Calculated properties

| Formula | Space group | Functional | Permittivity at 633 nm (ε1) | Permittivity at 633 nm (ε2) |
|---|---|---|---|---|
| Sr2CoCuN | #123 | DFT-r2SCAN | 2.0 | 12 |
| HfZrMnRh | #99 | DFT-r2SCAN | 6.4 | 21 |
| ordered Ta0.5Nb0.5Mo7 | #65 | DFT-r2SCAN | -0.05 | 29 |
| Sc6SbAs3S2 | #12 | DFT-r2SCAN | 6.8 | 8.0 |
| Pt4B | #166 | DFT-r2SCAN | -12 | 15 |
| hcp Cu | - | DFT-r2SCAN | -12 | 15 |
| CaRhPdGe2 | I-4m2 | DFT-r2SCAN | -3.7 | 12 |
| SrCuSi2 | #11 | DFT-r2SCAN | 3.6 | 13 |
| Ta2InC | #194 | DFT-r2SCAN | 7.7 | 14 |
| Ti2Ni9Si | #123 | DFT-r2SCAN | -6.4 | 35 |
| Sr3In8 | #71 | DFT-r2SCAN | -2.8 | 22 |
| Hf6GeAs3P2 | #12 | DFT-r2SCAN | 2.5 | 14 |